According to r2SCAN+rVV10, Hf2AsSe2 [#166] has a C11 of 148 GPa, a C12 of 35.9 GPa, a C13 of 17.8 GPa, a C33 of 56.6 GPa, a C44 of 16.1 GPa and a C14 of -6.1 GPa. At the DFT-HSE06 level, MnFr2Br5 [#107] shows a computed VBM–CBM gap of 1.24 eV. At the DFT-r2SCAN level, Al2CuIr2CrTi2 [#115] shows a K0 of 185 GPa. At the r2SCAN+U+rVV10 level, linarite (PbCuSO6H2) shows a magnetisation μ0M of 0.095 T. According to r2SCAN+rVV10, Tl2Li3I5 [#12] has a computed lowest direct bandgap of 3.42 eV and a computed Eg^SOC of 2.84 eV. According to DFT-r2SCAN, Al3Pt4Ca2Si [#115] has a computed Eg^SOC of 0.00 eV. According to DFT-r2SCAN, OsTl3Cs2O6 [#12] has a bulk resistivity times mean free path along the axis where the product is largest of 274 ×10⁻¹⁶ Ω m² and a spin polarization of the current of 100 %. According to r2SCAN+U, Li6Mn5FeB6O18 [#6] has a 3d orbital population per Mn atom (occupied states) of 5.2, an occupied Mn 3d band center relative to the valence band maximum of -2.80 eV, a 3d orbital population per Fe atom (occupied states) of 6.2, an occupied Fe 3d band center relative to the valence band maximum of -3.39 eV, a 2p orbital population per B atom (occupied states) of 1.1 and an occupied B 2p band center relative to the valence band maximum of -6.04 eV. At the DFT-r2SCAN level, In3RuSc3Si2 [#189] shows a 5p orbital population per In atom (occupied states) of 2.3, a mean energy of the filled indium 5p states measured from the Fermi level of -3.57 eV, a 3p orbital population per Si atom (occupied states) of 3.2 and a mean energy of the filled silicon 3p states measured from the Fermi level of -3.07 eV. According to r2SCAN+rVV10 shifted to the HSE06 gap, cesium europium bromide (CsEuBr3) [#62] has a direct absorption edge (α = 1 μm⁻¹) of 3.48 eV, a computed blueshift of the absorption onset from the bandgap of 0.16 eV, a direct absorption edge (α = 10 μm⁻¹) of 4.17 eV, a direct absorption coefficient at 589 nm of 0.00 per μm and a maximum theoretical PV efficiency for a 0.5-micrometer-thick absorber (direct absorption only) of 1.4 %. At the r2SCAN+rVV10 shifted to the HSE06 gap level, SnHfBr6 [#163] shows an ordinary refractive index at 589 nm of 2.34 and a refractive index at 589 nm for light polarized along c of 2.14. At the DFT-r2SCAN level, CeEu3O6 [R-3] shows a mean atoms-in-molecules (AIM) basin volume for Ce of 16.0 Å^3, a mean atoms-in-molecules (AIM) basin volume for Eu of 17.2 Å^3 and a mean atoms-in-molecules (AIM) basin volume for O of 16.4 Å^3. According to DFT-r2SCAN, InGeF3 [#8] has a band gap Eg neglecting spin-orbit coupling (r2SCAN) of 2.60 eV. At the r2SCAN+rVV10 level, La6P5 [#12] shows a mean atoms-in-molecules (AIM) basin volume for La of 25.9 Å^3 and a mean atoms-in-molecules (AIM) basin volume for P of 33.1 Å^3. According to DFT-r2SCAN, InPt4Gd [#216] has a crystal density of 15.9 g/cm3. According to DFT-r2SCAN, ordered Sr0.5Ca0.5Ga [#63] has a size of the Ca NMR quadrupolar coupling CQ of 1.97 MHz, a highest ν_NQR(Ca) of 0.422 MHz, an EFG tensor eigenvalue Vzz for Ga of -3.68 ×10²¹ V/m², a quadrupole asymmetry parameter for gallium of 0.37, a size of the Ga NMR quadrupolar coupling CQ of 15.2 MHz and a highest ν_NQR(Ga) of 7.77 MHz. According to r2SCAN+rVV10, NdH2I [#166] has an energy spacing of the two uppermost valence bands of 0.96 eV. According to DFT-r2SCAN, YPd8P2 [C2/m] has a shortest Pd–P bond length of 2.24 Å and a shortest Y–Pd bond length of 3.08 Å. At the DFT-r2SCAN level, the 99Ru Mössbauer spectrum of YRu2As2 [I4/mmm] shows a Ru Mössbauer isomer shift with respect to ruthenium metal of -0.58 mm/s, a signed quadrupole coupling constant (QCC) of Ru of -0.06 mm/s, an EFG tensor eigenvalue Vzz for Ru of -0.84 ×10²¹ V/m² and a quadrupole asymmetry parameter for ruthenium of 0.00. According to HSE06 + SOC, SrTi4P6O24 [#148] has a largest eigenvalue of the hole effective mass tensor of 17 mₑ, an effective hole mass for density of states calculations of 20 mₑ and a NV (300 K) of 2.3e+21 cm⁻³. According to DFT-r2SCAN, Rh2KSbP [#107] has a 5p orbital population per Sb atom (occupied states) of 3.5, a mean energy of the filled antimony 5p states measured from the Fermi level of -3.58 eV, a 3p orbital population per P atom (occupied states) of 3.6 and a mean energy of the filled phosphorus 3p states measured from the Fermi level of -4.59 eV. According to DFT-r2SCAN, In4TiSc3 [#123] has a modulus of rigidity of 50.0 GPa, a Young's modulus E of 123 GPa, a Poisson ratio (ν) of 0.23, a crystal density of 6.21 g/cm3, a bulk modulus of 77.2 GPa and a universal anisotropy index A^U of 0.25. At the r2SCAN shifted to the HSE06 gap level, AgKP2O6 [#14] shows a refractive index at 589 nm at 13° to the c axis of 1.60, a RI at 589 nm (along b) of 1.60 and a principal refractive index at 589 nm (18° from a) of 1.62. According to r2SCAN+U, Ta2NiZn2O8 [#15] has a c-axis electron effective mass of 1.9 mₑ, an electron effective mass along [010] of 3.4 mₑ and an electron effective mass along the a axis of 12 mₑ.